Computed values

Crystal; Case; Functional; Remark; Result
Cl-terminated Si(100)-(2×1), one Cl per dimer atom; "etch step (*Si)SiCl3 + HCl(g) → *SiH + SiCl4(g) (HCl breaking the last Si-Si back bond; once the site has reacted with 2 Cl2; Ge in place of one of the site's Si neighbours), 1.18 nm² supercell"; HSE06-D3(BJ)//r²SCAN+rVV10; "r2SCAN+rVV10 missed its lab check on barriers; a barrierless path may exist; a higher saddle may lie on the way; a lower path may exist; includes the strain of a crowded layer; other bonds change too; the saddle covers only a later part of the step"; "energy barrier from the start of the reaction path 1.41 eV; transition-state energy vs. reactants at infinite separation 0.16 eV"
amorphous SiO2 with 4.1 Si-CH3 per nm²; etch step (*O)3Si(CH3) + HF(g) + HF(g) → (*O)3SiF + CH4(g) + HF(g) (HF replacing CH3, with a second HF as the proton's relay), at the Si that starts bonded to O at 1.62, O at 1.64, O at 1.67 and C at 1.85 Å, whose 1.85 Å bond breaks, 1.45 nm² cell; HSE06-D3(BJ)//r²SCAN+rVV10 with a ωB97M-V cluster correction; "r2SCAN+rVV10 missed its lab check on barriers; may include the release of crowding strain; one patch of a glass that a learned potential made; one site of one small amorphous model"; "activation barrier relative to the adsorbed reactants 2.48 eV; relative TS energy (separated reactants = 0) 1.65 eV; E_a,rev (from adsorbed products) 3.67 eV"
Si0.5Ge0.5(100) surface with OH on the Si atom and H on the Ge atom of every dimer, on alternating sides of the dimer row; etch step (*Ge)(*GeH)(*Si)Si(OH) + HF(g) + H2O(g) → (*Ge)(*GeH)SiF(OH) + *SiH + H2O(g) (HF breaking the Si-Si back bond, with H2O as the proton's relay), Si site with initial bond lengths Si–O 1.66 Å, Si–Si 2.36 Å, Si–Ge 2.40 and 2.47 Å, cleavage of the 2.36 Å bond, 1.22 nm² surface cell; HSE06-D3(BJ)//r²SCAN+rVV10 with a ωB97M-V cluster correction; "r2SCAN+rVV10 missed its lab check on barriers; one random arrangement of the alloy; other bonds change too"; "activation barrier relative to the adsorbed reactants 1.77 eV; relative TS energy (separated reactants = 0) 0.59 eV; E_a,rev (from adsorbed products) 2.15 eV"